Computed values

r2SCAN+rVV10 gives a (1-10)-oriented Fe2(S2)(SO4)2·22H2O surface (P-1) (another cut) an E_surf of 0.23 J m-2.

r2SCAN gives W2Mo9MnC6 (Cm) a theoretical density of 10.14 g/cm3, an energy relative to competing phases of 34 meV atom⁻¹, an atomization energy per atom of 6.51 eV per atom and a density of states at the Fermi level of 0.48 per eV per atom.

r2SCAN predicts that a (01-18)-oriented Mn4Co surface (R-3m) has an E_surf of 1.90 J m-2.

r2SCAN gives K8Os3Nb5O24 (Pm-3m) (remark: the magnetic order is undecided) a net magnetic moment μ of 0.06 Bohr magnetons per atom.